{"formula": "α-quartz silica", "sg": "P3221", "case": "Ar interstitial (Ar_i)", "xc": "DD-RSH-CAM", "remark": "a lower state may be missing; this method missed its lab check", "stable dopant charge state q (the only one) [e]": 0.00}
{"formula": "tellurantimony (antimony telluride)", "case": "B-for-Sb substitution (B_Sb)", "xc": "DD-RSH-CAM", "remark": "a further charge may be stable; this method missed its lab check", "stable dopant charge state q (the only one) [e]": 0.00}
{"formula": "GaN (gallium nitride)", "case": "Al-for-Ga substitution (Al_Ga)", "xc": "r²SCAN with HSE06 band edges", "stable dopant charge state q (the only one) [e]": 0.00}
{"formula": "zincblende aluminum phosphide", "sg": "F-43m", "case": "Ga-for-Al substitution (Ga_Al)", "xc": "hybrid DFT (HSE06)", "stable dopant charge state q (the only one) [e]": 0.00}
{"formula": "2H-MoS2", "sg": "P63/mmc", "case": "O on S's site", "xc": "hybrid DFT (HSE06)", "stable dopant charge state q (the only one) [e]": 0.00}
{"formula": "AlAs4In3", "sg": "P-43m", "case": "O interstitial (O_i), ordered alloy", "xc": "DD-RSH-CAM", "remark": "a lower state may be missing; this method missed its lab check", "stable dopant charge state q (the only one) [e]": 0.00}
{"formula": "tungstenite (tungsten disulfide)", "sg": "P63/mmc", "case": "Te-for-S substitution (Te_S)", "xc": "hybrid DFT (HSE06)", "stable dopant charge state q (the only one) [e]": 0.00}
{"formula": "Cu2O (cuprous oxide)", "sg": "Pn-3m", "case": "Ag-for-Cu substitution (Ag_Cu)", "xc": "r²SCAN with HSE06 band edges", "stable dopant charge state q (the only one) [e]": 0.00}
{"formula": "GaAs (gallium arsenide)", "case": "Sb-for-As substitution (Sb_As)", "xc": "DD-RSH-CAM", "stable dopant charge state q (the only one) [e]": 0.00}
{"formula": "CuAu-ordered AlAs2Ga", "case": "Sc-for-Ga substitution (Sc_Ga), ordered alloy", "xc": "DD-RSH-CAM", "stable dopant charge state q (the only one) [e]": 0.00}
{"formula": "alpha-GeTe", "sg": "R3m", "case": "Co on Ge's site", "xc": "DD-RSH-CAM", "remark": "this method missed its lab check", "stable dopant charge state q (the only one) [e]": 0.00}
{"formula": "zinc-blende GeSi", "sg": "F-43m", "case": "interstitial Ar", "xc": "DD-RSH-CAM", "remark": "a lower state may be missing; this method missed its lab check", "stable dopant charge state q (the only one) [e]": 0.00}